DFT results

Al3GaS4F4 (P3m1) was studied in rVV10, where its elastic constant C33 equals 37.33 GPa, its elastic constant C44 equals 11.15 GPa, its frequency of the highest optical mode at Γ in the computed cell equals 777.7 cm-1, its alloy formation enthalpy from the P3m1 parent compounds GaSF and AlSF equals 0.715 meV atom⁻¹ and its ν (Hill average) equals 0.275.

FeNiGa6 (Pmn2_1, No. 31) was studied in HSE06, where its density of states N(E) averaged over approximately EF ± 0.4 eV equals 0.216 states/eV per atom.

Within PBEsol, Ti incorporated on the Nb sublattice in Nb2Cr3Fe (R-3m, No. 166) (1 in every 8 substituted) is found to have a substitutional energy of -0.35 eV.

A neutral vacancy on the Au sublattice in Co2AuS4 (I4_1/amd, No. 141) (supercell of 28 atoms) was studied in HSE06, where its density of states N(E) averaged over approximately EF ± 0.4 eV equals 0.351 states/eV per atom.

Neutral antisite As on the In sublattice (next to 2 As and 2 Sb) in In5AsSb4 (Cm, No. 8) (supercell of 30 atoms) was studied in MS-B86bl, where its theoretical largest gap near EF equals 0.200 eV and its theoretical energy of the lowest unoccupied state relative to the highest occupied state equals 0.200 eV.

RuOsTe4 (P2/m, No. 10) was studied in HSE06, where its theoretical largest gap near EF equals 1.097 eV and its theoretical energy of the lowest unoccupied state relative to the highest occupied state equals 1.097 eV.

Ra2SrPo3 (10-10) (P-3m1, No. 164) (film thickness 4.4 Å) was studied in PBEsol, where its electron affinity χ equals 4.18 eV.

GeBiGaTe4 (C2/m, No. 12) was studied in r2SCAN+SOC, where its density of states N(E) averaged over approximately EF ± 0.4 eV equals 0.328 states/eV per atom.